Q: What does r2SCAN on r2SCAN+rVV10 geometries give for an In atom (bonded to 3 C, and to O of the surface) of intact adsorbed InMe3 on surface-hydroxylated anatase TiO₂(001) (4.7 OH_t/nm²) (coverage 0.78 per nm²) (remark: the real surface's full reconstruction is left out)?
A: The ground-state q_Bader(In) is 1.28 e, the atoms-in-molecules (AIM) charge on In with the core vacancy present and its charge counted is 1.67 e and the Bader electron gain ΔN of the adsorbate in response to core ionization (overestimates the transferred charge) is 0.12.

Task: estimate the r2SCAN on r2SCAN+rVV10 geometries result for a surface In atom (bonded to 4 O, and to F of the adsorbate; 1.2 Å below the adsorbate-free surface's top heavy atom) beside reacted MoF6 (split into F5MoO (with O from the slab, on In) and F (on In)) on bixbyite In₂O₃(111) fluorinated to 3.4 bridge-bonded F atoms nm⁻² (coverage 0.56 per nm²) (remark: other products may be lower).
Answer: ground-state q_Bader(In) 1.97 e and atoms-in-molecules (AIM) charge on In with the core vacancy present and its charge counted 2.41 e